First-principles data

Formula  Symmetry  System  Functional  Remark  Formation energy [eV]
YLaH2O4  Pm, monoclinic  neutral vacancy on the oxygen sublattice (V_O) (site 1 of 4), relative to the pure elements, supercell of 32 atoms  revPBE  doubtful: it includes the strain energy of another functional's geometry  6.50
InKTe2  I4/mcm, tetragonal  neutral vacancy on the indium sublattice (V_In), relative to the pure elements, supercell of 32 atoms  PET-OMat-S (machine-learned potential)  -  3.39
Sn2ZnCdO6  R3, rhombohedral  neutral vacancy on the oxygen sublattice (V_O) (4-fold site), relative to the pure elements, supercell of 40 atoms  PBE  doubtful: it includes the strain energy of another functional's geometry  2.93
RhNb3  Pm-3n, cubic  neutral vacancy on the rhodium sublattice (V_Rh), in the rhodium-rich limit, using a cell of 32 atoms  PBEsol  doubtful: it includes the strain energy of another functional's geometry  4.69